Compound & Symmetry & Case & Functional & Remark & Result \\
\hline
Li5Hf13N16 & #10 & - & r²SCAN & - & G-modulus 156 GPa; Young modulus 376 GPa \\
NdPaO4 & R-3m & - & HSE06 & 4f levels left out & calculated smallest direct gap 5.12 eV \\
ThPdSn(110) surface & #216 & - & r²SCAN & - & surface formation energy 1.4 J/m2 \\
Li6Nb2O7 & #2 & - & HSE06 & - & calculated smallest direct gap 1.45 eV; calculated SOC-corrected band gap 1.29 eV \\
CsIrAs2Se6 & C2/m & (010) surface, against: InP & r2SCAN+rVV10 & - & semilocal ionization energy 5.24 eV; χ (semilocal DFT) 4.72 eV \\
Na7Ga9S16 & #1 & start: r²SCAN & GW (G0W0@r2SCAN) & - & calculated energy band gap 3.7 eV \\
AlTe & #194 & - & r2SCAN+rVV10 & - & ΔEf -0.4 eV/atom \\
Pb3Sn3Se5S & Cm & - & vdW-DF3-opt2 & - & net magnetization 0.0 Bohr magnetons per atom \\
KLa2Te3(10-10) surface & #194 & - & PBEsol & - & surface formation energy 0.5 J/m2 \\
ScTi3Sn7SbO16 & P2/m & - & r²SCAN & - & net magnetization 0.0 Bohr magnetons per atom \\
AcNi5 & #191 & elements: metals & r²SCAN & another defect is cheaper & minimum anti-site pair energy 5.80 eV \\
Hf24In7Ga8B24 & #189 & - & r²SCAN & - & G-modulus 96 GPa; Young modulus 239 GPa \\
CdInBr3 & #62 & - & r2SCAN+rVV10 & - & net magnetization 0.0 Bohr magnetons per atom \\
MgZnS2 & #33 & - & evGW0 from r2SCAN & - & minimum direct band gap (evGW0) 4.86 eV \\
Zr5O4 & #87 & - & r²SCAN & - & incompressibility 195 GPa \\
Rh3In5GaTe & Fmm2 & (311) surface & r²SCAN & - & surface formation energy 1.0 J/m2 \\
CdZn2I5 & #12 & - & r2SCAN+rVV10 & - & incompressibility 14 GPa \\
ZnGa2O4 spinel & - & - & r2SCAN+rVV10 & - & conduction-band density of states effective mass 0.27 m0; valence-band DOS effective mass 13.06 m0; minimum energy separation to the next conduction band for states near the CBM 3.50 eV; electron effective mass in the lightest direction 0.27 m0; maximum directional electron effective mass 0.27 m0; absolute CBM offset between spin channels 0.00 eV \\
CuAl3O6 & #146 & - & r²SCAN & - & net magnetization 0.0 Bohr magnetons per atom \\
PtGaAl(01-12) surface & #166 & - & r²SCAN & - & surface formation energy 1.1 J/m2 \\
Te3S2O15 & #15 & - & r2SCAN+D4 & - & G-modulus 33 GPa; Young modulus 77 GPa \\
Mg2Ni2Ta2O9(10-10) surface & #165 & - & r2SCAN+U & - & surface formation energy 1.3 J/m2 \\
Ti3Pd2AuBN2 & P3m1 & (0001) surface & r²SCAN & - & surface formation energy 1.0 J/m2 \\
KH4B5C2O8(010) surface & #28 & - & r²SCAN & - & surface formation energy 0.0 J/m2 \\
Ca2CuAsTe & #194 & neutral vacancy on the tellurium sublattice (VTe) & r2SCAN+rVV10 & - & vacancy-induced change in total magnetic moment 0.00 μ_B \\
Ni6Cu2N & #225 & - & r²SCAN & - & mass density 8.88 g/cm³; energy relative to the most stable decomposition products 18 meV per atom; crystal binding energy relative to isolated atoms 4.47 eV/atom; total density of states (TDOS) at EF 0.68 per eV per atom \\
PrAlO3 & R-3c & - & r²SCAN & - & incompressibility 205 GPa \\
Bi2Mg3O6 & #12 & - & HSE06 & - & calculated smallest direct gap 3.80 eV \\
Ag7CdIn4 & C2/m & - & r²SCAN & - & net magnetization 0.0 Bohr magnetons per atom \\
TaMnAl5Si & #123 & - & r²SCAN & - & net magnetization 0.3 Bohr magnetons per atom \\
Cu2BeGeSe4 & I-4 & - & r²SCAN & - & mass density 5.38 g/cm³; energy relative to the most stable decomposition products 8 meV per atom; crystal binding energy relative to isolated atoms 3.66 eV/atom \\
ThCr2Si2-type LaIr2Si2 & - & - & PBEsol & - & G-modulus 107 GPa; Young modulus 264 GPa \\